First-principles data

compound  system  method  remark  result
amorphous In-Ga mixed oxide with a molar In-to-Ga ratio of 1:5  Ga atom (with a share of the trapped electrons; neighbours O at 1.90, 1.90 and 1.94 Å; nearest metal Ga at 2.66 Å; 1.47 Å from the defect) at an O vacancy (charge 0; the missing O was bonded to 1 In and 2 Ga; nearest metals Ga at 1.5 Å, Ga at 1.7 Å, In at 2.2 Å, Ga at 3.5 Å and Ga at 3.6 Å)  r2SCAN  a learned potential made the glass  change in s-orbital occupation in the atomic sphere relative to the same atom in the defect-free structure 0.09
H-decorated V_N near the interface between Al2O3 and Al0.25Ga0.75N(0001)  1.5 Å into the Al0.25Ga0.75N from interface 1, the Ga face, (0001), of Al0.25Ga0.75N against Al2O3  r2SCAN  one site in one model; a metastable level in HSE06; the passivant doesn't stay bonded at the defect; includes a wider rearrangement of the stack; its depth differs with its charge; the same calculation in HSE06 missed its lab check  energy of the +4/+3 transition level relative to the valence-band edge of Al0.25Ga0.75N 2.24 eV; energy of the +3/+2 transition level relative to the valence-band edge of Al0.25Ga0.75N 0.87 eV; energy of the +2/+1 transition level relative to the valence-band edge of Al0.25Ga0.75N 2.53 eV
cluster-model (Si10, H-capped, (111)-like) corner SiF-Si bond under oxidation by H2O2 with HF in aqueous solution  3 further explicit waters, etchant at 1 mol/L, its parts already together, multistep oxidation  r2SCAN-D4/SMD//B3LYP-D4  this method missed its lab check; a structure keeps a stray imaginary mode  G_rel of the intermediate (adduct, 25 °C, separated reactants as reference) 53.2 kJ/mol
AP-stacked bilayer GeI2 with the top layer moved along the long cell diagonal by 1/6 of its length, starting from AbC CbA stacking  sites lettered from the bottom, anions in capitals, AbC AcB is at 1/3  r2SCAN+rVV10  not checked against measurements  total energy relative to the AbC AcB stacking 46.02 meV per unit cell; van der Waals gap (distance between facing atomic planes) 3.848 Å; dipole potential step (upper vacuum relative to lower vacuum) 1.9 mV